Simulation summary

| crystal | space group | theory | remark | energy of formation [eV/atom] |
|---|---|---|---|---|
| TiNi4Ga3 | I4/mmm | PBEsol | - | -0.5 |
| CsTiI3 | P6_3/mmc | MACE-MPA-0 (machine-learned potential) | - | -1.2 |
| CrFe2Pd | Fm-3m | vdW-DF-C09 | not the ground state; doubtful: it includes the strain energy of another functional's geometry | 0.3 |
| KSrAs | P4/nmm | r2SCAN | - | -1.0 |
| MnCo | Pnma | MACE-MPA-0 (machine-learned potential) | - | 0.0 |
| Mg2HgZnSeTe3 | P1 | PET-OMat-S (machine-learned potential) | - | -0.6 |
| Rb2NaZnF6 | Fm-3m | PET-MAD-S 1.6 (machine-learned potential) | - | -2.7 |
| Heusler FeCo2In | Fm-3m | r2SCAN | - | 0.0 |
| CaLaGdCu6 | P6/mmm | PBEsol | - | -0.1 |
| BaSn2Te3 | P-3m1 | vdW-DF-cx | doubtful: it includes the strain energy of another functional's geometry | -0.8 |
| SnZn6S7 | R3m | optB88-vdW | doubtful: it includes the strain energy of another functional's geometry | -0.9 |
| NbMoPtNi | Pmmm | r2SCAN | - | -0.3 |
| InAl6Sb7 | R3 | SCAN+rVV10 | doubtful: it includes the strain energy of another functional's geometry | -0.2 |
| Ag2TcFCl5 | I4mm | r²SCAN+SOC | - | -0.8 |
| Rb2SeCl6 | Fm-3m | PET-MAD-S 1.6 (machine-learned potential) | - | -1.3 |
| BaAg2GeSi | I4mm | PBEsol | - | -0.3 |
| Sc2Re2BC2 | P1 | vdW-DF-cx | doubtful: it includes the strain energy of another functional's geometry | -0.5 |
| Al7GaP2As6 | Pmm2 | r2SCAN | - | -0.6 |
| NbPtCu4 | F-43m | PBEsol | - | -0.2 |
| Ba4PtTeI2 | P2/m | PBEsol | - | -1.4 |
| TaNi2B4 | Immm | PBEsol | - | -0.5 |
| ordered TiIn0.8Ga0.2 | P4/mmm | r²SCAN-L | doubtful: it includes the strain energy of another functional's geometry | -0.2 |
| Rb3OsO4 | I4/mmm | r2SCAN | - | -1.5 |
| WInCl6 | F-43m | LDA | - | -1.0 |